Crystal; Space group; Case; Method; Remark; Spin-up minus spin-down electron count in the atom's Voronoi cell [electrons]
diamond cubic Si; Fd-3m, #227; Sn at a substitutional site paired with interstitial C, charge -1, spin 1/2, about Cs symmetry, nucleus: Si with 4 Si at 2.33 to 2.36 Å, 3.72 Å from the atom with the most spin, mean of 2 alike; PBEsol on HSE06 geometries; probably depends on the cell's size; 0.024